Computed values

According to r2SCAN+rVV10, Se4Te3 (space group C2/c) has a net moment of 0.00 μB/atom.
At the r2SCAN+rVV10 level, Al2GeMgSe2 (space group I-4m2) shows a net moment of 0.00 μB/atom.
At the r2SCAN meta-GGA level, B2BeSc (space group P-3m1) shows a net moment of 0.00 μB/atom.
At the HSE06 hybrid DFT level, O8V2Zn3 (space group R-3m) shows a net moment of 0.00 μB/atom.
At the HSEsol level, CdP2 (space group Pna21) shows a net moment of 0.00 μB/atom.
According to r2SCAN+U+rVV10, GeNi6O8 (space group Fm-3m) has a net moment of 0.00 μB/atom.
At the r2SCAN meta-GGA level, AsIn3Se4Zn (space group R3m) shows a net moment of 0.00 μB/atom.
According to r2SCAN meta-GGA, B2IrW2 (space group Pnnm) has a net moment of 0.00 μB/atom.
According to r2SCANh, TeSe (space group P3121) has a net moment of 0.00 μB/atom.
According to r2SCAN+rVV10, Mg3S4V (space group P63/mmc) has a net moment of 0.00 μB/atom.
At the r2SCAN meta-GGA level, CCaO3 (space group C2) shows a net moment of 0.00 μB/atom.
At the r2SCAN+rVV10 level, In7N8Y (space group P3m1) shows a net moment of 0.00 μB/atom.
At the optB86b-vdW level, F4N2O2Ru (space group C2/m) shows a net moment of 0.00 μB/atom.
According to B3LYP, NaO32ScTi15 (space group Pm) has a net moment of 0.00 μB/atom.
At the r2SCAN meta-GGA level, CMoN3NbTa2 (space group P3m1) shows a net moment of 0.00 μB/atom.
At the r2SCAN meta-GGA level, B2O6SrTi (space group R-3) shows a net moment of 0.00 μB/atom.
At the r2SCAN+rVV10 level, Ag8Os13Te26 (space group C2/m) shows a net moment of 0.00 μB/atom.
According to r2SCAN+U, cupromolybdite (Cu3Mo2O9) has a net moment of 0.00 μB/atom.
At the r2SCANh level, O4VW (space group P2/c) shows a net moment of 0.00 μB/atom.
At the r2SCAN meta-GGA level, CoSc2 (space group I4/mcm) shows a net moment of 0.00 μB/atom.
At the r2SCAN+rVV10 level, CdCs4Te3 (space group P42/mnm) shows a net moment of 0.00 μB/atom.
At the r2SCAN meta-GGA level, Pb3Sn2 (space group Cmcm) shows a net moment of 0.00 μB/atom.
According to r2SCAN meta-GGA, MgCoGe (space group P4/nmm) (remark: the magnetic order is undecided) has a net moment of 0.00 μB/atom.
According to r2SCAN meta-GGA, AlB2CrO6 (space group C2/m) has a net moment of 0.00 μB/atom.